DFT results

Experiment gives GeTe (R3m) a thermal conductivity of 2.04 W/(m K) (lattice part). Calculations on α-GeTe (space group R3m) (temperature: 300) with HSE yield a highest principal lattice thermal conductivity at 300 K from the Peierls–Boltzmann equation with the HSE06 hybrid functional of 4.98 W/mK, a κ$_L$,avg (300 K, isotopically pure, BTE, HSE06) of 4.35 W/mK, a relative contribution of four-phonon processes to the scattering of heat-carrying modes at 300 K, from the Boltzmann transport equation with HSE06 of 14.1 %, a HSE06 BTE mean free path Λ$_{50}$ at 50% thermal conductivity accumulation at 300 K of 17.8 nm, an a-axis lattice thermal conductivity at 300 K (BTE, HSE06) of 4.98 W/mK and a bb component of the lattice thermal conductivity tensor at 300 K (BTE with HSE06 force constants) of 4.98 W/mK. With r²SCAN+U, we obtain for Sr3WO6 (space group Pnma) (temperature: 300) a maximum directional κ$_L$ at 300 K from the r2SCAN+U phonon Boltzmann transport equation of 1.45 W/mK, a directionally averaged isotopically pure lattice thermal conductivity κ$_{lat}$ at 300 K from the Boltzmann transport equation with r²SCAN+U of 1.40 W/mK, a relative weight of four-phonon processes in the scattering of heat-conducting phonons at 300 K (r2SCAN+U Boltzmann transport) of 9.1 %, a phonon mean free path at 50% cumulative lattice thermal conductivity at 300 K (BTE, r2SCAN+U) of 17.3 nm, a BTE-calculated LTC along the a axis at 300 K using r2SCAN+U of 1.35 W/mK and a lattice thermal conductivity along the b axis at 300 K (BTE, r2SCAN+U) of 1.45 W/mK. As measured, VO2 (α) has a formation enthalpy of -713.7 kJ/mol (298 K). Calculations on trigonal vanadium dioxide (space group #164) with r²SCAN yield a formation energy of -2.42 eV atom⁻¹. Calculations on orthorhombic osmium disilicide (space group #64) with r²SCAN yield a modulus of rigidity of 135 GPa and an elastic modulus (E) of 336 GPa. With r²SCAN+rVV10, we obtain for Cs3ZrTeBr5 (space group Cmmm) a volume of 40.9 Å^3/atom. Calculations on rhombohedral ordered Sn$_{0.5}$Ge$_{0.5}$Te (space group #160) with r²SCAN yield a modulus of rigidity of 12 GPa and an elastic modulus (E) of 30 GPa. With r²SCAN+rVV10, from the optical spectrum, we obtain for YSnS2 (space group R-3m) an ω$_p$,intra of 3.39 eV. Calculations on tetragonal Ti$_3$TaO$_8$ (space group #115) with r²SCAN yield a reflectance contrast between polarisations at 633 nm of 9 points, a ⟨ε$_2$^inter⟩ (λ = 800–2500 nm) of 3.6, an average C$_{abs}$/V of a small sphere in water (λ = 700–1350 nm) of 13.3 μm² per μm³ and an average C$_{abs}$/V of a small sphere in water (λ = 400–700 nm) of 1.5 μm² per μm³. With r²SCAN, we obtain for IrPSe (space group P213) (temperature: 300) a largest principal value of the r2SCAN BTE lattice thermal conductivity tensor at 300 K of 39.44 W/mK, a r2SCAN-BTE orientationally averaged lattice thermal conductivity at 300 K in the isotopically pure limit of 41.11 W/mK, a τ$_{4ph}$⁻¹/τ$_{tot}$⁻¹ for heat-carrying modes (r2SCAN-BTE, T = 300 K) of 2.2 %, a Λ$_{50}$ at 300 K (phonon BTE, r2SCAN) of 169.3 nm, a lattice contribution to the thermal conductivity along a at 300 K (Boltzmann transport, r2SCAN functional) of 39.44 W/mK and a lattice contribution to the thermal conductivity along b at 300 K (Boltzmann transport, r2SCAN meta-GGA) of 39.44 W/mK. With r²SCAN, we obtain for hexagonal La$_2$NiP$_2$ (space group #194) a bulk modulus B$_0$ of 96 GPa. With linear response in r²SCAN, we obtain for cubic Pm$_3$Pd$_{20}$P$_6$ (space group #225) an electron-phonon coupling constant λ (r2SCAN) of 0.55. Calculations on the (10$\bar{1}$0) surface of hexagonal LiBeSb (space group #186) with r²SCAN+rVV10 yield a surface energy per unit area of 0.94 J m-2.